Simulation summary

amorphous TiSi2O6, reaction Si-O + H2O → Si-OH + H-O of one molecule with one Si-O bond, at one 1.61 Å bond picked for a low transition state, with the attacked Si bonded to 4 O, and the leaving O to 1 Si and 2 Ti at angles of 111° and 138° to the bond, at the transition state by r2SCAN+rVV10 (remark: a learned potential made the glass; other bonds change too; the attacked bond doesn't fully break) => Bader charge of the attacked Si 3.23 e, Bader charge of the leaving O -1.43 e, Bader charge of the molecule's O -1.31 e, Bader charge of the transferred H 0.65 e
amorphous Na2Si2O5, reaction Si-O + HF → Si-F + H-O of one molecule with one Si-O bond, at one 1.67 Å bond picked as typical, with the attacked Si bonded to 4 O, and the leaving O to 2 Si at an angle of 128° to the bond, in the product by r2SCAN+rVV10 (remark: a learned potential made the glass; other bonds change too) => Bader charge of the attacked Si 3.24 e, Bader charge of the leaving O -1.48 e, Bader charge of the molecule's F -0.88 e, Bader charge of the transferred H 0.65 e
Si30C10O55H30 supercell representing OSG (SiCOH) with 1 terminal methyl per 3 Si, reaction Si-O + HBr → Si-Br + H-O of one molecule with one Si-O bond, reactant geometry with the molecule by one typical bond, r(Si–O) = 1.62 Å, θ(Si–O–Si) = 137°, CN(attacked Si) = 4 O, CN(leaving O) = 2 Si by r2SCAN+rVV10 (remark: the glass is a bond-switching model) => Bader charge of the attacked Si 3.27 e, Bader charge of the leaving O -1.64 e, Bader charge of the molecule's Br -0.23 e, Bader charge of the transferred H 0.23 e
amorphous-phase Hf2Si2O5N2, reaction Si-N + H2 → Si-H + H-N of one molecule with one Si-N bond, at one 1.74 Å bond picked as typical, with the attacked Si bonded to 1 O and 3 N, and the leaving N to 2 Si and 1 Hf at angles of 91° and 138° to the bond, in the product by r2SCAN+rVV10 (remark: a learned potential made the glass; the attacked bond doesn't fully break) => Bader charge of the attacked Si 3.04 e, Bader charge of the leaving N -1.84 e, Bader charge of the molecule's attacking H -0.70 e, Bader charge of the transferred H 0.42 e
organosilicate glass (SiCOH) with CH2 as a quarter of its bridges (modelled as Si32C16O48H32), reaction Si-O + H2S → Si-SH + H-O of one molecule with one Si-O bond, at one 1.62 Å bond picked as typical, with the attacked Si bonded to 3 O and 1 C, and the leaving O to 2 Si at an angle of 133° to the bond, at the transition state by r2SCAN+rVV10 (remark: the glass is a bond-switching model; the attacked bond doesn't fully break) => Bader charge of the attacked Si 3.00 e, Bader charge of the leaving O -1.49 e, Bader charge of the molecule's S -0.59 e, Bader charge of the transferred H 0.64 e
amorphous Si40O70 (SiOₓ, x = 1.75), reaction Si-O + HCl → Si-Cl + H-O of one molecule with one Si-O bond, transition state for attack on a representative 1.62 Å Si–O bond, attacked Si coordinated by 4 O, leaving O by 2 Si at 127° to that bond by r2SCAN+rVV10 (remark: the glass is a bond-switching model) => Bader charge of the attacked Si 3.19 e, Bader charge of the leaving O -1.54 e, Bader charge of the molecule's Cl -0.70 e, Bader charge of the transferred H 0.64 e